compound; symmetry; method; remark; mixing energy relative to MnAg3S4 and MnAu3S4 in the I-42m structure [meV/atom]
MnAg2AuS4; I-42m; HSE06; doubtful: the cell and its end members may not have kept one structure; -10.04
MnAgAu2S4; No. 121; PBEsol; doubtful: the cell and its end members may not have kept one structure; -4.523